First-principles data

r2SCAN run on Th5C in R-3m finished: shear modulus = 41 GPa, Young's modulus = 99 GPa
r²SCAN+rVV10 run on tetragonal Zr4TaN4 in No. 87 finished: shear modulus = 146 GPa, Young's modulus = 366 GPa
PBEsol run on orthorhombic Sc2Si in No. 62 finished: shear modulus = 50 GPa, Young's modulus = 126 GPa
r2SCAN run on ZrTa2C2 in Immm finished: shear modulus = 143 GPa, Young's modulus = 352 GPa
r2SCAN run on Ti6RhGa5 in Immm finished: shear modulus = 65 GPa, Young's modulus = 168 GPa
r2SCAN run on trigonal Ti2W in No. 164 finished: shear modulus = 52 GPa, Young's modulus = 141 GPa
r2SCAN run on orthorhombic AgZn2GaS4 in No. 31 finished: shear modulus = 28 GPa, Young's modulus = 75 GPa
r²SCAN+rVV10 run on monoclinic ErO(OH) finished: shear modulus = 68 GPa, Young's modulus = 173 GPa